Computed values

Within HSE06+D3, GeSi2Te5 (P2_1/c) is found to have a computed smallest direct band-gap energy Eg,dir of 1.19 eV and a mass per unit volume of 5.41 g/cc.
Al2MnCaO6 (P2_1/c) was studied in r2SCAN+U, where its mass per unit volume equals 4.17 g/cc and its decomposition energy ΔEd (compound minus competing phases) equals 24 meV atom⁻¹.
ScFe2Ir4Zn (P4/mmm) was studied in r2SCAN, where its bulk elastic modulus equals 227 GPa.
Within r2SCAN+rVV10, rock-salt ThGe is found to have a magnetization M of 0.0 μ_B/atom.